First-principles data

According to PBEsol0, Cu6TaTe8V (P-4m2, tetragonal) has a theoretical band gap of 2.15 eV.